Formula; Case; Method; Remark; Ga 1s BE shift (initial state only) vs. mean Ga BE of the defect-free film [eV]; Initial-state Ga 1s core-level binding energy shift relative to the same atom in the defect-free structure [eV]
amorphous InGaZnO4 of low density (5.53 g/cm³); "Ga atom (bonded to 4 O; 3.80 Å from the defect) at an O vacancy (charge +2; the missing O was bonded to 1 In, 2 Ga and 1 Zn; nearest metals Ga at 2.1 Å, Ga at 2.2 Å, In at 2.5 Å, Zn at 2.8 Å and Ga at 3.7 Å)"; DFT-r2SCAN; "not checked against measurements; a learned potential made the glass; without the cell's charged background, about 0.2 eV higher per unit of positive charge; with the core hole its sign may differ"; -0.06; 0.19